Calculated properties

With the study of a defect in DD-RSH-CAM (in r2SCAN's lattice), we obtain for a substitutional Pd impurity at the Ga site (Pd_Ga) in gallium arsenide (GaAs) an EC − ED (DD-RSH-CAM) of 1.22 eV, an acceptor charge transition level (CTL) of the defect above EV in DD-RSH-CAM of 0.67 eV and a depth of the deepest CTL from the closest band edge (DD-RSH-CAM functional) of 0.67 eV.

With r²SCAN, we obtain for intermetallic HoNiAl4 (space group Cmcm, orthorhombic) a current spin polarization (I_maj − I_min)/(I_maj + I_min) of 0.00 %, a minimum directional plasma frequency of 2.91 eV, a max. eigenvalue of the ωp tensor of 5.22 eV, an electron mean free path–resistivity product λρ_0 of 16.6 10⁻¹⁶ Ω m², a ρλ figure of merit along the optimum axis of 12.2 10⁻¹⁶ Ω m² and a resistivity–mean free path product along the least favorable axis of 33.6 10⁻¹⁶ Ω m².

With HSEsol, we obtain for NiIn15Te8S16 (space group Cm, monoclinic) a heat of formation of -0.54 eV/atom.

With r²SCAN, we obtain for Pb2CdO2Br2(010) (space group C2/m, monoclinic) (remark: on (010)) a kinetic barrier to dissociative adsorption of NH3 gas with the r2SCAN meta-GGA of 0.00 eV.

Calculations on calcium cobalt tin oxide (Ca3Co16SnO32) (space group R3m, rhombohedral) with r2SCAN+U yield a rigidity modulus of 67 GPa and a Young modulus of 168 GPa.

With r2SCAN+rVV10, we obtain for Li4Sr3La5O12 (space group Pm) a rigidity modulus of 63 GPa and a Young modulus of 160 GPa.

Calculations on the (001) surface of WMoC2 (space group Pmm2) with the study of adsorption in HSE06+D4 (starting from r2SCAN's structures) yield a hydrogen adsorption energy E_ads at the HSE06-D4 level of -1.75 eV, a nitrogen adsorption energy E_ads at the HSE06-D4 level of -2.18 eV and an E_ads(H) − E_ads(N) (HSE06+D4) of 0.43 eV.

Calculations on tin tantalum selenide (SnTaSe2) (space group P-6m2, hexagonal) with r2SCAN+rVV10 yield a rigidity modulus of 26 GPa and a Young modulus of 70 GPa.